Relaxed structures from a DFT study of interstitial Zn at the P core of the Lomer edge dislocation in GaP (F-43m)

They can include metastable forms and reference structures, such as a clean host or a free molecule. Learned potentials proposed many of the starting structures, and made any amorphous part.

The defect in the dipole's cell (Ga280P280Zn, charge -2), relaxed in r2SCAN:
561
Lattice="19.1433 -19.3605 -1.9294 19.1434 19.3605 1.9258 0 0 15.4207" pbc="T T T"
Ga 19.245 -17.289 0.008
P 21.246 -15.905 0.003
P 17.446 -15.847 0.007
Ga 19.674 -11.771 0
Ga 23.514 -11.786 0.001
Ga 15.913 -11.698 -0.004
Ga 12.144 -11.559 -0.009
P 17.821 -10.356 -0.002
P 21.602 -10.384 -0.001
P 25.501 -10.429 0.001
P 10.207 -10.299 -0.005
P 14.071 -10.299 -0.004
Ga 8.301 -6.446 -0.002
Ga 12.113 -6.445 -0.002
Ga 15.857 -6.34 -0.002
Ga 19.571 -6.238 -0.002
Ga 23.436 -6.203 0
Ga 27.396 -6.068 -0.012
Ga 31.305 -6.068 -0.012
P 10.207 -5.183 -0.001
P 6.471 -5.049 -0.001
P 13.943 -5.049 -0.001
P 17.63 -4.859 -0.002
P 21.431 -4.836 -0.003
P 25.312 -4.761 -0.005
P 33.388 -4.761 -0.006
P 29.35 -4.635 0.036
Ga 9.002 -1.214 0
Ga 11.411 -1.215 0
Ga 5.39 -0.802 0.001
Ga 15.023 -0.802 0
Ga 1.607 -0.724 0.001
Ga 18.806 -0.724 0
Ga 22.549 -0.692 0.002
Ga 36.152 -0.692 0.001
Ga 26.219 -0.544 -0.004
Ga 32.483 -0.544 -0.004
P 18.839 -18.644 1.925
Ga 17.624 -14.501 1.934
Ga 21.433 -14.541 1.931
P 23.433 -13.185 1.929
P 19.575 -13.132 1.931
P 15.852 -13.014 1.929
Ga 10.207 -9.006 1.922
Ga 14.06 -9.006 1.924
Ga 17.818 -9.018 1.927
Ga 21.601 -8.995 1.928
Ga 25.498 -8.989 1.929
Ga 29.35 -8.983 1.927
P 8.278 -7.737 1.925
P 12.136 -7.737 1.925
P 15.935 -7.655 1.927
P 19.676 -7.605 1.927
P 23.52 -7.607 1.928
P 27.416 -7.519 1.927
Ga 10.207 -3.903 1.928
Ga 6.589 -3.743 1.929
Ga 13.825 -3.743 1.929
Ga 17.425 -3.504 1.929
Ga 21.221 -3.468 1.931
Ga 25.16 -3.351 1.921
Ga 33.542 -3.352 1.921
Zn 29.352 -3.178 1.902
P 8.455 -2.447 1.929
P 11.959 -2.448 1.929
P 4.95 -2.139 1.927
P 15.463 -2.139 1.926
P 19.222 -2.07 1.923
P 23.043 -2.034 1.917
P 35.658 -2.034 1.916
P 26.995 -1.871 1.859
P 31.706 -1.871 1.859
Ga 7.888 1.838 1.931
Ga 12.526 1.838 1.931
Ga 3.94 2.02 1.933
Ga 16.474 2.02 1.932
Ga 20.312 2.072 1.936
Ga 24.073 2.14 1.941
Ga 34.628 2.14 1.939
Ga 27.65 2.479 1.895
Ga 31.051 2.479 1.895
P 10.207 3.004 1.932
P 6.029 3.344 1.931
P 14.385 3.343 1.93
P 18.311 3.455 1.931
P 22.112 3.513 1.935
P 25.723 3.736 1.932
P 32.977 3.736 1.932
P 29.35 3.992 1.878
Ga 8.278 7.449 1.931
Ga 12.136 7.449 1.931
Ga 16.043 7.574 1.929
Ga 19.884 7.589 1.928
Ga 23.644 7.662 1.923
Ga 27.413 7.801 1.917
P 10.207 8.919 1.932
P 14.056 8.932 1.93
P 17.955 8.976 1.928
P 21.737 9.005 1.925
P 25.486 9.061 1.923
Ga 23.701 13.021 1.925
Ga 19.986 13.122 1.926
Ga 16.122 13.157 1.929
P 18.126 14.524 1.925
P 21.927 14.501 1.925
Ga 12.138 -11.565 3.839
P 10.207 -10.298 3.849
P 14.065 -10.303 3.849
P 25.332 -4.762 3.847
P 33.368 -4.763 3.847
P 29.351 -4.604 3.847
Ga 22.781 -0.671 3.845
Ga 35.92 -0.671 3.843
Ga 26.71 -0.595 3.808
Ga 31.991 -0.595 3.808
P 34.109 0.796 3.85
P 28.225 1.242 3.843
P 30.475 1.242 3.843
Ga 25.637 5.058 3.847
Ga 33.064 5.058 3.846
Ga 29.351 5.269 3.798
P 27.426 6.508 3.837
P 31.275 6.509 3.836
Ga 19.2 -17.301 3.854
P 17.395 -15.868 3.854
P 21.215 -15.914 3.854
Ga 19.673 -11.77 3.857
Ga 23.513 -11.787 3.857
Ga 15.911 -11.695 3.855
P 17.82 -10.354 3.856
P 21.601 -10.383 3.856
P 25.5 -10.43 3.857
Ga 8.301 -6.447 3.855
Ga 12.113 -6.447 3.855
Ga 15.858 -6.341 3.857
Ga 19.576 -6.237 3.856
Ga 23.444 -6.2 3.854
Ga 27.407 -6.071 3.86
Ga 31.294 -6.072 3.86
P 10.207 -5.184 3.855
P 6.47 -5.051 3.857
P 13.944 -5.051 3.857
P 17.634 -4.862 3.856
P 21.44 -4.839 3.857
Ga 8.998 -1.205 3.855
Ga 11.416 -1.206 3.856
Ga 5.35 -0.8 3.856
Ga 15.063 -0.799 3.855
Ga 1.509 -0.719 3.854
Ga 18.905 -0.719 3.853
P 7.445 0.515 3.856
P 12.968 0.515 3.855
P 3.557 0.668 3.856
P 16.857 0.668 3.854
P 20.718 0.717 3.852
P 24.593 0.796 3.851
Ga 10.207 4.476 3.86
Ga 6.176 4.73 3.859
Ga 14.238 4.73 3.859
Ga 18.124 4.82 3.859
Ga 21.934 4.859 3.861
P 8.258 5.997 3.859
P 12.156 5.997 3.859
P 16.124 6.175 3.858
P 19.983 6.228 3.859
P 23.706 6.346 3.856
Ga 21.739 10.342 3.854
Ga 14.059 10.371 3.858
Ga 17.957 10.364 3.856
Ga 25.497 10.355 3.85
P 23.623 11.706 3.853
P 12.142 11.841 3.856
P 16.037 11.754 3.857
P 19.881 11.755 3.855
Ga 18.336 15.893 3.859
Ga 22.132 15.856 3.856
P 20.335 17.29 3.851
P 18.817 -18.649 5.78
Ga 17.606 -14.511 5.778
Ga 21.422 -14.546 5.781
P 23.426 -13.188 5.783
P 19.562 -13.14 5.779
P 15.837 -13.023 5.78
Ga 10.207 -9.011 5.781
Ga 14.055 -9.012 5.781
Ga 17.82 -9.015 5.782
Ga 21.603 -8.993 5.782
Ga 25.496 -8.996 5.786
Ga 29.35 -8.993 5.786
P 8.279 -7.739 5.782
P 12.134 -7.739 5.782
P 15.931 -7.659 5.782
P 19.679 -7.604 5.783
P 23.524 -7.605 5.782
P 27.415 -7.531 5.785
Ga 10.207 -3.901 5.782
Ga 6.583 -3.738 5.782
Ga 13.831 -3.738 5.782
Ga 17.448 -3.498 5.781
Ga 21.266 -3.456 5.779
Ga 25.211 -3.369 5.773
Ga 33.491 -3.369 5.773
Ga 29.351 -3.238 5.782
P 8.453 -2.445 5.782
P 11.96 -2.446 5.783
P 4.934 -2.14 5.782
P 15.479 -2.14 5.781
P 19.258 -2.071 5.779
P 23.115 -2.033 5.775
P 35.585 -2.033 5.774
P 27.128 -1.926 5.762
P 31.574 -1.926 5.762
Ga 7.875 1.835 5.784
Ga 12.539 1.835 5.784
Ga 3.913 2.015 5.784
Ga 16.501 2.015 5.783
Ga 20.358 2.06 5.782
Ga 24.142 2.111 5.779
Ga 34.559 2.111 5.777
Ga 27.702 2.531 5.762
Ga 31 2.531 5.762
P 10.207 3 5.785
P 6.012 3.339 5.784
P 14.401 3.339 5.784
P 18.342 3.446 5.783
P 22.163 3.492 5.782
P 25.754 3.738 5.775
P 32.947 3.738 5.775
P 29.351 4.082 5.767
Ga 8.278 7.448 5.787
Ga 12.136 7.448 5.786
Ga 16.045 7.573 5.785
Ga 19.885 7.591 5.785
Ga 23.646 7.666 5.782
Ga 27.42 7.795 5.766
P 10.207 8.919 5.785
P 14.057 8.93 5.786
P 17.956 8.976 5.785
P 21.737 9.006 5.783
P 25.492 9.058 5.776
Ga 23.699 13.019 5.783
Ga 19.981 13.123 5.784
Ga 16.113 13.16 5.783
P 18.117 14.521 5.785
P 21.923 14.499 5.783
Ga 19.202 -17.3 7.705
P 17.398 -15.866 7.703
P 21.216 -15.915 7.707
Ga 19.673 -11.772 7.704
Ga 23.514 -11.787 7.71
Ga 15.912 -11.696 7.704
Ga 12.138 -11.565 7.72
P 17.82 -10.357 7.705
P 21.601 -10.387 7.705
P 25.502 -10.428 7.715
P 10.207 -10.299 7.712
P 14.066 -10.304 7.711
Ga 8.299 -6.445 7.709
Ga 12.114 -6.445 7.708
Ga 15.861 -6.338 7.707
Ga 19.583 -6.232 7.708
Ga 23.446 -6.2 7.708
Ga 27.385 -6.098 7.721
Ga 31.317 -6.098 7.721
P 10.207 -5.183 7.709
P 6.467 -5.049 7.709
P 13.946 -5.049 7.709
P 17.64 -4.859 7.708
P 21.451 -4.831 7.708
P 25.341 -4.761 7.708
P 33.36 -4.761 7.708
P 29.351 -4.625 7.745
Ga 8.997 -1.204 7.709
Ga 11.416 -1.204 7.709
Ga 5.341 -0.8 7.71
Ga 15.072 -0.8 7.709
Ga 1.492 -0.72 7.709
Ga 18.922 -0.72 7.708
Ga 22.808 -0.675 7.706
Ga 35.893 -0.675 7.705
Ga 26.765 -0.597 7.701
Ga 31.937 -0.597 7.7
P 7.439 0.513 7.71
P 12.974 0.513 7.71
P 3.544 0.665 7.71
P 16.869 0.665 7.709
P 20.74 0.712 7.707
P 24.629 0.781 7.706
P 34.072 0.782 7.704
P 28.229 1.266 7.704
P 30.472 1.266 7.704
Ga 10.207 4.474 7.712
Ga 6.171 4.728 7.711
Ga 14.243 4.728 7.711
Ga 18.135 4.814 7.709
Ga 21.952 4.849 7.706
Ga 25.658 5.052 7.705
Ga 33.043 5.053 7.704
Ga 29.351 5.316 7.705
P 8.256 5.995 7.713
P 12.158 5.995 7.713
P 16.131 6.172 7.712
P 19.996 6.22 7.707
P 23.721 6.338 7.706
P 27.42 6.53 7.706
P 31.281 6.53 7.705
Ga 21.737 10.346 7.709
Ga 25.502 10.348 7.707
Ga 14.062 10.364 7.715
Ga 17.955 10.366 7.71
P 23.626 11.701 7.709
P 12.142 11.83 7.715
P 16.033 11.755 7.711
P 19.878 11.757 7.711
Ga 18.292 15.904 7.707
Ga 22.109 15.862 7.708
P 20.299 17.289 7.707
P 18.845 -18.642 9.635
Ga 17.624 -14.502 9.626
Ga 21.433 -14.543 9.631
P 23.432 -13.187 9.634
P 19.575 -13.134 9.63
P 15.853 -13.014 9.63
Ga 10.207 -9.007 9.638
Ga 14.061 -9.006 9.636
Ga 17.819 -9.02 9.633
Ga 21.6 -9 9.632
Ga 25.5 -8.988 9.646
Ga 29.35 -8.983 9.646
P 8.277 -7.737 9.636
P 12.136 -7.737 9.636
P 15.936 -7.656 9.634
P 19.678 -7.607 9.632
P 23.52 -7.611 9.631
Ga 10.207 -3.901 9.636
Ga 6.583 -3.738 9.635
Ga 13.831 -3.738 9.635
Ga 17.446 -3.498 9.635
Ga 21.262 -3.457 9.636
Ga 25.203 -3.368 9.64
Ga 33.498 -3.369 9.64
P 8.453 -2.445 9.636
P 11.96 -2.445 9.636
P 4.935 -2.14 9.638
P 15.478 -2.14 9.637
P 19.256 -2.071 9.637
P 23.11 -2.032 9.639
P 35.59 -2.032 9.638
P 27.121 -1.924 9.644
P 31.581 -1.924 9.644
Ga 7.875 1.835 9.637
Ga 12.539 1.835 9.636
Ga 3.914 2.015 9.636
Ga 16.5 2.015 9.635
Ga 20.356 2.06 9.633
Ga 24.137 2.115 9.628
Ga 34.564 2.116 9.627
Ga 27.702 2.529 9.646
Ga 30.999 2.529 9.646
P 10.207 2.999 9.637
P 6.013 3.339 9.637
P 14.401 3.339 9.637
P 18.341 3.445 9.635
P 22.16 3.494 9.631
P 25.754 3.737 9.635
P 32.947 3.737 9.634
P 29.351 4.08 9.644
Ga 8.278 7.448 9.641
Ga 12.136 7.448 9.641
Ga 16.043 7.573 9.639
Ga 19.885 7.588 9.631
Ga 23.646 7.665 9.631
Ga 27.419 7.795 9.646
P 10.207 8.92 9.646
P 14.055 8.933 9.644
P 17.956 8.973 9.633
P 21.737 9.004 9.632
P 25.492 9.056 9.638
Ga 23.696 13.023 9.634
Ga 19.974 13.129 9.636
Ga 16.112 13.16 9.636
P 18.107 14.529 9.636
P 21.917 14.502 9.635
P 27.422 -7.51 9.666
Ga 29.351 -3.23 9.706
Ga 19.247 -17.289 11.555
P 21.247 -15.906 11.56
P 17.448 -15.847 11.554
Ga 19.674 -11.772 11.561
Ga 23.512 -11.789 11.563
Ga 15.913 -11.699 11.563
Ga 12.144 -11.559 11.568
P 17.821 -10.357 11.562
P 21.602 -10.385 11.562
P 25.499 -10.433 11.566
P 10.207 -10.299 11.565
P 14.071 -10.299 11.563
Ga 8.3 -6.446 11.563
Ga 12.113 -6.445 11.562
Ga 15.858 -6.34 11.561
Ga 19.572 -6.24 11.558
Ga 23.434 -6.212 11.557
Ga 27.418 -6.033 11.599
Ga 31.283 -6.033 11.599
P 10.207 -5.183 11.563
P 6.469 -5.05 11.562
P 13.944 -5.05 11.562
P 17.632 -4.861 11.561
P 21.435 -4.841 11.558
P 25.315 -4.771 11.561
P 33.386 -4.771 11.561
Ga 8.998 -1.206 11.563
Ga 11.415 -1.206 11.563
Ga 5.352 -0.8 11.564
Ga 15.061 -0.799 11.563
Ga 1.515 -0.718 11.565
Ga 18.899 -0.718 11.563
Ga 22.77 -0.67 11.567
Ga 35.931 -0.67 11.566
Ga 26.681 -0.583 11.571
Ga 32.021 -0.583 11.571
P 7.447 0.515 11.565
P 12.967 0.515 11.565
P 3.559 0.668 11.565
P 16.854 0.668 11.564
P 20.713 0.718 11.563
P 24.578 0.802 11.558
P 34.123 0.803 11.557
P 28.223 1.236 11.566
P 30.478 1.236 11.566
Ga 10.207 4.474 11.563
Ga 6.176 4.729 11.564
Ga 14.238 4.729 11.563
Ga 18.124 4.818 11.559
Ga 21.933 4.858 11.554
Ga 25.635 5.06 11.562
Ga 33.066 5.06 11.561
Ga 29.351 5.27 11.611
P 8.258 5.995 11.566
P 12.156 5.995 11.566
P 16.124 6.173 11.563
P 19.982 6.226 11.558
P 23.704 6.346 11.557
P 27.426 6.508 11.574
P 31.275 6.509 11.574
Ga 21.739 10.341 11.56
Ga 14.057 10.372 11.575
Ga 17.958 10.36 11.561
Ga 25.497 10.354 11.562
P 16.037 11.749 11.56
P 23.622 11.705 11.56
P 19.879 11.753 11.559
P 12.135 11.85 11.595
Ga 18.295 15.903 11.564
Ga 22.111 15.862 11.562
P 20.301 17.289 11.564
P 29.35 -4.501 11.718
P 18.977 -18.632 13.492
Ga 17.624 -14.501 13.491
Ga 21.436 -14.541 13.492
P 23.435 -13.185 13.493
P 19.576 -13.133 13.491
P 15.846 -13.022 13.49
Ga 10.207 -9.005 13.49
Ga 14.061 -9.005 13.49
Ga 17.819 -9.018 13.49
Ga 21.6 -8.997 13.49
Ga 25.494 -8.994 13.491
Ga 29.35 -8.986 13.496
P 8.277 -7.736 13.491
P 12.136 -7.736 13.49
P 15.935 -7.654 13.49
P 19.677 -7.605 13.49
P 23.519 -7.608 13.491
P 27.412 -7.528 13.494
Ga 10.207 -3.903 13.491
Ga 6.591 -3.743 13.489
Ga 13.822 -3.743 13.489
Ga 17.418 -3.504 13.488
Ga 21.2 -3.471 13.484
Ga 25.086 -3.377 13.479
Ga 33.615 -3.377 13.479
P 8.456 -2.447 13.49
P 11.957 -2.447 13.49
P 4.954 -2.138 13.494
P 15.459 -2.138 13.493
P 19.211 -2.069 13.493
P 23.012 -2.031 13.498
P 35.689 -2.03 13.497
P 26.888 -1.881 13.514
P 31.813 -1.881 13.514
Ga 7.888 1.837 13.491
Ga 12.525 1.837 13.491
Ga 3.94 2.02 13.489
Ga 16.474 2.02 13.488
Ga 20.311 2.071 13.483
Ga 24.071 2.142 13.476
Ga 34.63 2.143 13.474
Ga 27.645 2.485 13.508
Ga 31.056 2.485 13.508
P 10.207 3.004 13.492
P 6.029 3.343 13.492
P 14.384 3.343 13.492
P 18.311 3.455 13.488
P 22.11 3.513 13.481
P 25.72 3.739 13.476
P 32.981 3.739 13.475
P 29.351 3.992 13.529
Ga 8.278 7.446 13.495
Ga 12.136 7.446 13.495
Ga 16.045 7.571 13.492
Ga 19.884 7.588 13.489
Ga 23.644 7.662 13.49
Ga 27.413 7.801 13.494
P 10.207 8.917 13.498
P 14.058 8.927 13.495
P 17.956 8.975 13.49
P 21.736 9.004 13.489
P 25.486 9.061 13.49
Ga 23.699 13.02 13.487
Ga 16.124 13.148 13.486
Ga 19.985 13.12 13.486
P 18.122 14.519 13.486
P 21.924 14.499 13.488
Ga 29.349 -2.874 13.842
Ga 29.351 -0.562 15.278
P 7.469 0.518 15.421
P 12.945 0.518 15.421
P 3.615 0.673 15.422
P 16.799 0.673 15.42
P 20.58 0.728 15.42
P 24.257 0.81 15.418
P 34.444 0.81 15.416
P 27.718 1.163 15.408
P 30.983 1.163 15.408
Ga 10.207 4.475 15.422
Ga 6.178 4.73 15.422
Ga 14.236 4.73 15.421
Ga 18.122 4.819 15.42
Ga 21.933 4.859 15.419
Ga 25.644 5.043 15.416
Ga 33.057 5.043 15.416
Ga 29.351 5.29 15.414
P 8.259 5.997 15.423
P 12.155 5.996 15.423
P 16.122 6.175 15.422
P 19.981 6.227 15.419
P 23.711 6.338 15.417
P 27.419 6.513 15.416
P 31.282 6.513 15.415
Ga 21.738 10.342 15.417
Ga 14.063 10.367 15.42
Ga 17.958 10.363 15.419
Ga 25.496 10.356 15.417
P 23.622 11.706 15.417
P 12.146 11.832 15.423
P 16.038 11.752 15.42
P 19.88 11.755 15.417
Ga 18.357 15.889 15.412
Ga 22.139 15.856 15.416
P 20.346 17.292 15.421
